Computed values

Compound & Symmetry & Case & experiment & Theory & Remark & Result \\
\hline
Sc3In2Ga3BAl3N12 & P3 & - & - & PET-OMat-S (machine-learned potential) & - & V/N 12 A^3/atom \\
tetragonal stannous oxide & - & ultrathin sheet, 4 layers & SnO (P4/nmm): ionisation energy 4.65 eV (film, p-type, measured in air, photoelectron spectroscopy in air) & GGA-PBE & - & E_vac − E_VBM 4.2 eV \\
TaTiC2(110) & P4/mmm & 6.6 Å film & - & AM05 & - & mean density of states in a window of roughly ±0.2 eV centred on E_F 0.243 states/eV per atom \\
Nb2N3(10-10) & P-3m1 & 5.2 Å film & - & r²SCAN & - & work function Φ 3.8 eV \\
InAl2PAs2(100) & Imm2 & 8.2 Å film & - & PBE+D3 & doubtful: it includes the strain energy of another functional's geometry & surface formation energy 0.8 J m⁻² \\
ordered LiCl0.75Br0.25(010) & C2/m & 9.1 Å film & - & HSE06@PBE & - & calculated band gap 5.9 eV \\
ordered PtGe0.5Si0.5(010) & Pmc21 & 6.1 Å film & - & GGA-PBE & - & mean density of states in a window of roughly ±0.2 eV centred on E_F 0.537 states/eV per atom \\
InGaO3 & R32 & H-on-O substitution (2-fold site), 16.7% H & - & GGA-PBE & - & lattice parameter a 5.397 Å; length of lattice vector c 14.35 Å; mean distance between the dopant and its 2 nearest neighbours 1.885 Å; relative change in volume per atom 5.915 % \\